Calculated properties

| Formula | Symmetry | Case | Method | Result |
|---|---|---|---|---|
| FeSc3N | Pm-3m | - | PET-OMat-S (machine-learned potential) | mean atomic volume 16.8 Å³/atom |
| 1T-NbTe₂ | P3̄m1 | +2.25% uniaxial deformation along [112̄0] | HSE06+D3(BJ) | lowest optical phonon frequency at Γ (imaginary shown as negative) 122.0 cm^-1 |
| TiNbMo₄ | F4̄3m | - | PBEsol | DOS within ~0.2 eV of E_F 0.844 states/eV per atom; G_VRH 60.14 GPa; VRH Young's modulus 165.6 GPa; elastic stiffness c11 287.7 GPa; elastic stiffness c12 191.6 GPa; elastic stiffness c44 69.87 GPa |
| ScLu₂AlO₆ | C2/m | - | PBEsol | polycrystalline transverse sound velocity 3.031 km/s; Debye characteristic temperature from elastic data 454.5 K |